| Crystal | Symmetry | System | Functional | Remark | Heat of formation [eV/atom] |
|---|---|---|---|---|---|
| C<sub>8</sub>H<sub>6</sub>CrO<sub>4</sub> | P-1, triclinic | - | HSE06 | doubtful: it includes the strain energy of another functional's geometry | -0.3 |
| Al1 Co2 Ta1 | P4/mmm, tetragonal | - | r²SCAN | - | -0.3 |
| Zr2HgAl | P4/mmm | - | LAK | doubtful: it includes the strain energy of another functional's geometry | -0.2 |
| Y2AsP | P4/mmm | - | RPA@r2SCAN | - | -1.8 |
| Fe2 O12 Se3 | P2<sub>1</sub>/c, monoclinic | - | HSE06 | not the ground state | -0.9 |
| Hg3 Pb1 S2 Se2 | Pmm2, orthorhombic | Aem2 site ordering | PET-OMAD-S (machine-learned potential) | - | -0.2 |
| In1 S2 Sc1 | P6<sub>3</sub>/mmc, hexagonal | - | PBEsol | - | -1.4 |
| Mg3 Pb3 Pd2 Ru1 | P-62m, hexagonal | - | SCAN | doubtful: it includes the strain energy of another functional's geometry | -0.3 |